Calculated properties

formula  system  method  remark  result
B–O bond scission by H$_3$PO$_4$(aq) in the BF$_2$-OSi(OH)$_3$ cluster model of borosilicate glass  with 3 extra explicit water molecules and 1 M etchant, via an associative route  r2SCAN-D4/SMD//B3LYP-D4  this method missed its lab check; rough, as its top isn't a saddle  activation free energy at 25 °C (largest rise from the reactants or any earlier minimum) 71.2 kJ/mol; log10 k (Eyring, per bond, k in s⁻¹, 25 °C, 1 M etchant) 0.3
the aqueous cleavage of the Si-N bond of Si(NHSiH3)(OH)2-NHSiH3 (a cluster model of silicon nitride) by HF with H3O⁺  3 further explicit waters, etchant at 1 mol/L, its parts already together, an alternative to the lowest path found, associative path  ωB97M-V/SMD//B3LYP-D4  this method missed its lab check; rough, as a constrained structure stands in for a saddle; ωB97M-V's Si-N barriers are far below those from measured etch rates  activation free energy at 25 °C (largest rise from the reactants or any earlier minimum) 37.5 kJ/mol